GGA-PBEsol predicts that zinc-blende boron monophosphide(1 1 0) surface (space group F-43m) (6.4 Å film) has a surface energy of 2.2 J/m2.
PET-OMAD-S (machine-learned potential) predicts that ordered Sc₀.₅Al₀.₅N (space group P3m1) has a volume of 12 Å³/atom.
GGA-PBEsol predicts that the (001) surface of FeTi2S2Se2 (space group C2/m) (10.5 Å film) (remark: doubtful) has a mean distance to the nearest neighbour of 2.339 Å, a distance between the film's outermost nuclei of 9.979 Å and a shortest distance between two atoms of 2.281 Å.
PET-OMat-S (machine-learned potential) predicts that Pt2Pd2Se6TeS (space group P1) (remark: doubtful: it includes the strain energy of another functional's geometry) has an energy of mixing from PtPdSe3S and PtPdSe3Te in the P21 structure of 0.006 meV/atom.
PET-OMAD-S (machine-learned potential) predicts that Al1 Mo1(1 0 0) surface (space group Cmmm) (9.9 Å film) has a surface energy of 2.4 J/m2.
GGA-PBE gives Rh2O3(II)-type aluminum(III) oxide(1 0 0) surface (3.5 Å film) an ionization energy of 6.1 eV.
HSE06@PBE gives zinc-blende tin monocarbide(1 1 0) surface (5.3 Å film, hydrogen-capped) an ionization energy of 5.2 eV.
rev-vdW-DF2 gives a sheet of BAs (space group P-6m2) (1 layer) (remark: doubtful) an energy of formation of 0.4 eV/atom.
GGA-PBE predicts that Ag1 Au1 Nb2 Sc2(0 1 0) surface (space group Cm) (6.1 Å film) has a mean distance to the nearest neighbour of 2.741 Å, a distance between the film's outermost nuclei of 4.626 Å and a shortest distance between two atoms of 2.455 Å.
PET-OMat-S (machine-learned potential) predicts that a neutral Zn interstitial in MgCd2Zn3O6 (space group P3m1) (36-atom cell, from the pure elements) has a defect formation energy of 1.7 eV.
GGA-PBE gives Pb2 W1(0001) surface (space group P6₂22) (7.6 Å film) a work function of 4.2 eV.
PET-OMat-S (machine-learned potential) gives a neutral native carbon interstitial (Cᵢ) in tetratantalum hafnium pentacarbide (space group Immm) (30-atom cell, from the pure elements) a defect formation energy of 5.0 eV.